Calculated properties

Crystal & System & Theory & Remark & Result \\
\hline
low quartz (silica) & nearest-neighbor C$_\text{O}$–Cu$_\text{i}$ pair, net spin 1 μB at charge +2 and 2 μB at charge +1 & r2SCAN & may be a broken-symmetry spin state; the spin is unsure; such values missed their lab check & lattice relaxation energy in charge state +2, starting from the relaxed structure of charge state +1 0.86 eV; lattice relaxation energy in charge state +1, starting from the relaxed structure of charge state +2 1.06 eV \\
m-HfO$_2$(-111) surface with mixed hydroxylation, 2.3 bridging and 2.3 terminal OH per nm² & reaction O-H* + MoCl5 → O-MoCl4* + HCl (first ligand exchange), 1.31 nm² cell & HSE06-D3(BJ)//r2SCAN+rVV10 & r2SCAN+rVV10 missed its lab check on barriers; a higher saddle may lie on the way; a lower path may exist & transition-state energy relative to the separated reactants -1.90 eV; reverse activation energy from the adsorbed products 1.27 eV \\